Simulation summary

Task: estimate the CHGNet 0.3.0 (machine-learned potential) result for cubic aluminum nitride (space group F-43m) (uniaxial strain ∥ [110]: -2%).
Answer: ΔE vs. the undeformed cell 2.697 meV per atom and uniaxial stress σ (positive in tension) -3.800 GPa

Q: What does optPBE-vdW give for PtSSe (space group C2/m) (-1.2% isotropic strain within the (100) plane)?
A: The ΔE vs. the undeformed cell is 3.524 meV per atom and the ⟨σ_∥⟩ (tension positive) is -2.055 GPa.